IrNa2F6 (#162) was studied in HISS, where its largest single-site spin moment (m_max) equals 0.657 μ_B.

In experiments on GaCd2AgS4 (Pmn21), the optical gap is 2.15 eV (orthorhombic, 300 K). wurtz-stannite GaCd2AgS4 was studied in HSE06 hybrid DFT, where its calculated energy gap equals 2.23 eV.